{"compound": "OH-covered SiO2 (101) surface (α-cristobalite model) with 4.9 (Si-O)3Si-OH groups per nm²", "system": "etch step (*O)3Si(OH) + HBr(g) → (*O)3SiBr + H2O(g) (HBr replacing OH), 1.63 nm² cell", "method": "transition-state theory on ωB97M-V//r2SCAN+rVV10", "remark": "r2SCAN+rVV10 missed its lab check on barriers", "log10 of the reaction rate per free site (s⁻¹) from the gas at 1 Torr and 25 °C": -11.6, "log10 of the reaction rate per free site (s⁻¹) from the gas at 1 Torr and 250 °C": -5.6, "log10 of the reaction rate per free site (s⁻¹) from the gas at 1 Torr and 600 °C": -2.3, "log10 k_ads→TS (s⁻¹) at 25 °C, adsorbed state as reactant": -5.3, "log10 k_ads→TS (s⁻¹) at 250 °C, adsorbed state as reactant": 2.4}